ordered TlGaSe0.25S0.25Te1.5 [Pm, No. 6] by PBEsol => mean atomic volume 27.1 Å³ per atom
C20H12N4NiS8 [P-1, No. 2], at 3 GPa by HISS => largest local magnetic moment (spin contribution) 0.168 μB
Li1 Mn1 O1 P1 [Pmma, No. 51] by MACE-MPA-0 (machine-learned potential) => elastic-constant Debye temperature TD 308.2 K
F4 Ge1 Ni1 [Pmn21, No. 31] by PBEsol => mean atomic volume 13.3 Å³ per atom